r²SCAN run on AlNiV in Cmcm finished: modulus of rigidity = 76 GPa, Young's modulus = 197 GPa